| Crystal | System | Theory | Remark | Result |
|---|---|---|---|---|
| a 3-atom Al cluster on TiN(111), with a full layer of F in the places of the next N | lowest flat-lying form | r²SCAN+rVV10 | a lower flat form between the capping groups may have been missed; the flat form may be barely stable, or a saddle; an idealized termination | shortest Al-Al distance within the cluster 2.50 Å; shortest distance to a surface F atom 3.50 Å; net Bader charge on the cluster 0.13 e; net Hirshfeld spin moment on the cluster 0.9 μB; adhesion energy against the free cluster frozen in this shape (positive if bound) 0.31 eV |
| Al_3 on single-layer MoTe2 | lowest flat-lying form | r²SCAN+rVV10 | - | shortest Al-Al distance within the cluster 2.62 Å; shortest distance to a surface Te atom 2.75 Å; net Bader charge on the cluster 0.94 e; net Hirshfeld spin moment on the cluster 0.1 μB; adhesion energy against the free cluster frozen in this shape (positive if bound) 1.53 eV |
| Al_5 cluster on α-cristobalite SiO2(101) (2.4 OSiMe3/nm², 2.4 OH/nm²) | lowest heaped or upright form | r²SCAN+rVV10 | may include a change of the surface itself; an atom lies within the surface | shortest Al-Al distance within the cluster 2.46 Å; shortest distance to a surface O atom 2.00 Å; net Hirshfeld spin moment on the cluster 1.0 μB; adhesion energy against the free cluster frozen in this shape (positive if bound) 0.88 eV |